Computed values

Rb2NaAs in P63/mmc, Sn substituting for As, 1 in 8 by mBEEF → total spin moment per cell 1 μB, highest spin magnetic moment among all atomic sites 0.270 μB
Sc$_3$Mn$_2$PdGe$_3$ in Amm2, (010) surface plane, t$_{film}$ = 16.9 Å by GGA-PBEsol (remark: not the ground state) → net magnetization 0.6 μB/atom
Ba$_3$TaN$_3$ in Cmcm by SG4 → electron band mass 0.36 mₑ
Hf$_4$Pt$_3$Au in Pm, Hg$_{\mathrm{Au}}$ center, 1 in every 4 substituted by r2SCAN+rVV10 → mean density of states in a window of roughly ±0.4 eV centred on E$_F$ 0.571 states/eV per atom
monoclinic AlNbO$_4$, Ir$_{\mathrm{Nb}}$ center, with 16.7% iridium by GGA-PBEsol → total spin moment per cell 2 μB
PbTi$_2$O$_5$ in Pmmn, (100) surface plane, t$_{film}$ = 3.7 Å by GGA-PBEsol → E$_{vac}$ − E$_{CBM}$ 2.9 eV
Ta2MnCo in P4/mmm, neutral Mn vacancy, 32-atom cell, from the pure elements by GGA-PBEsol → ΔE$_f$ 1.8 eV
LiRhSe$_2$ in P$\bar{3}$m1, (10$\bar{1}$0) surface plane, t$_{film}$ = 16.3 Å by MS2 → ionization energy 5.4 eV